Computed values

Task: estimate the DFT-r2SCAN result for KVBrCl₅ (Imm2).
Answer: density 2.451 g/cm³, mean distance to the nearest neighbour 2.430 Å, lattice constant a 6.821 Å, lattice constant b 6.884 Å, lattice constant c 10.02 Å and mean distance from Cl to its nearest neighbour 2.258 Å

Q: What does DFT-r2SCAN give for In₂S₂Se (I4₁md)?
A: The density is 3.961 g/cm³, the mean distance to the nearest neighbour is 2.489 Å, the lattice constant a is 7.402 Å, the lattice constant c is 11.41 Å and the mean distance from Se to its 2 nearest neighbours is 2.531 Å.

Q: What does DFT-r2SCAN give for CaAg2Sn (Fm-3m)?
A: The density is 7.236 g/cm³, the mean distance to the nearest neighbour is 3.033 Å, the lattice constant a is 7.005 Å and the mean distance from the Ag site to its 10 nearest neighbours is 3.127 Å.

Q: What does DFT-r2SCAN give for RbLi₂BiBr₅Cl (P1)?
A: The density is 3.598 g/cm³, the mean distance to the nearest neighbour is 2.735 Å, the lattice constant a is 6.928 Å, the lattice constant b is 6.936 Å, the lattice constant c is 8.999 Å and the mean distance from Cl to its 3 nearest neighbours is 2.625 Å.